Calculated properties

Crystal  Symmetry  System  Functional  Remark  Harmonic average of the effective mass of holes over crystal directions [mₑ]
ordered Ge0.1Si0.9  No. 8  under 1.5 GPa  r²SCAN  -  0.213
HfZr2SiO8  No. 82  -  GGA-PBEsol  -  2.164
Cs2SnSe3  No. 12  -  r²SCAN  doubtful  1.688
antimony(III) selenide (Sb2Se3)  No. 62  -  DFT-LDA  -  0.363